r²SCAN run on Br9 Cs3 Cu2 (R3̄c) finished: largest atomic moment = 0.67 μB, magnetisation = 0.00 T, lead of parallel spins over the best other order = -25 meV per magnetic atom
r2SCAN+rVV10 run on Ag2CoGe2Te5 (P21) finished: largest atomic moment = 1.11 μB, magnetisation = 0.05 T, size of the spin polarisation at Fermi level = 100 %, lead of parallel spins over the best other order = 6 meV per magnetic atom
r2SCAN+U+rVV10 run on Co2 O5 Sb2 (C2/c) finished: largest atomic moment = 2.47 μB, magnetisation = 0.00 T, lead of parallel spins over the best other order = -23 meV per magnetic atom
r²SCAN run on SrSc2O2 (I4/mmm) finished: largest atomic moment = 0.09 μB, magnetisation = 0.00 T, size of the spin polarisation at Fermi level = 0.00 %
r2SCAN+U run on CuCrO3 (Im-3) (remark: the magnetic order is undecided) finished: largest atomic moment = 2.03 μB, magnetisation = 0.00 T, size of the spin polarisation at Fermi level = 0.00 %
r2SCAN+U run on Cu4 Fe3 In8 Mn1 O20 (Pmm2) finished: largest atomic moment = 3.85 μB, magnetisation = 0.00 T, lead of parallel spins over the best other order = -191 meV per magnetic atom
r²SCAN run on Cr1 Rh2 Ru2 (I4/mmm) finished: largest atomic moment = 2.68 μB, magnetisation = 0.00 T, size of the spin polarisation at Fermi level = 0.00 %, lead of parallel spins over the best other order = -286 meV per magnetic atom
PBE0 run on Ba1 F11 Fe1 Mn3 (P6₃) finished: largest atomic moment = 4.27 μB, magnetisation = 0.51 T, lead of parallel spins over the best other order = -32 meV per magnetic atom
r²SCAN run on K1 La1 N2 Ni1 (Pmmn) (remark: the magnetic order is undecided) finished: largest atomic moment = 0.17 μB, magnetisation = 0.00 T, size of the spin polarisation at Fermi level = 0.00 %, lead of parallel spins over the best other order = -2 meV per magnetic atom
r²SCAN run on Mn5AgGe4 (Cm) (remark: the magnetic order is undecided) finished: largest atomic moment = 3.52 μB, magnetisation = 0.00 T, size of the spin polarisation at Fermi level = 0.00 %, lead of parallel spins over the best other order = -19 meV per magnetic atom
r²SCAN run on SrCoPd (P21/m) (remark: the magnetic order is undecided) finished: largest atomic moment = 2.08 μB, size of the spin polarisation at Fermi level = 51 %
r2SCAN+U run on Mg1 O4 Ti3 (C2/m) finished: largest atomic moment = 1.03 μB, magnetisation = 0.00 T, size of the spin polarisation at Fermi level = 0.00 %
r²SCAN run on Bi1 Cu1 O3 (R3c) finished: largest atomic moment = 0.75 μB, magnetisation = 0.00 T, lead of parallel spins over the best other order = -116 meV per magnetic atom
r²SCAN run on Ag1 Al1 Mn2 (Fm3̄m) (remark: the magnetic order is undecided) finished: largest atomic moment = 3.98 μB, magnetisation = 1.45 T, size of the spin polarisation at Fermi level = 30 %, lead of parallel spins over the best other order = 1 meV per magnetic atom
r2SCAN+rVV10 run on Mn1 Sb2 Se5 (R3̄m) finished: largest atomic moment = 3.68 μB, magnetisation = 0.18 T, size of the spin polarisation at Fermi level = 86 %, lead of parallel spins over the best other order = 4 meV per magnetic atom
r2SCAN+rVV10 run on Ir1 O5 Ru1 (P4₂/mnm) (remark: the magnetic order is undecided) finished: largest atomic moment = 0.18 μB, magnetisation = 0.00 T, size of the spin polarisation at Fermi level = 0.00 %, lead of parallel spins over the best other order = -1 meV per magnetic atom